DD-PBE0 + transition-state theory with r2SCAN prefactors run on oxygen vacancy (V_O) in amorphous InGaZnO4 quenched at 270 K/ps, sample #4, 168 atoms (remark: a learned potential made the glass; not checked against measurements; corrected for the glass's own relaxation) finished: Ea of defect diffusion in charge state +2, 100–400 °C = 1.83 eV, log10 of the diffusion pre-exponential factor D0 in cm²/s, charge state +2, 100 to 400 °C = -1.4